When SnZnO2 (space group P4mm) (at 4.5 GPa) is calculated with optB88-vdW+U, the reciprocal of the direction-averaged inverse hole effective mass is 0.562 m0.
We ran GGA-PBE on niccolite (nickel arsenide) (under an applied pressure of 2.5 GPa) and found that its basal-plane resistivity scaling figure of merit (ρ0λ) is 8.505 10⁻¹⁶ Ω m² and its product of resistivity and electron mean free path along the c direction is 7.820 10⁻¹⁶ Ω m².